Computed values

compound & space group & system & functional & remark & specific surface energy [J/m^2] \\
\hline
Au2CuZn4 & R-3m & (0001) surface, 6.8 Å film & BLYP & doubtful: it includes the strain energy of another functional's geometry & 0.55 \\
(112̄0) Pb₄SnSeTe₄ surface & R3̄m & film thickness 4.5 Å & DFT-PBEsol & - & 0.26 \\
(010) TiNi₂CuAl₂ surface & Amm2 & film thickness 8.5 Å & r2SCAN+rVV10 & doubtful: it includes the strain energy of another functional's geometry & 1.82 \\
(010) La₂RhSn₄ surface & Amm2 & film thickness 4.6 Å & DFT-HSE06 & doubtful: it includes the strain energy of another functional's geometry & 0.99 \\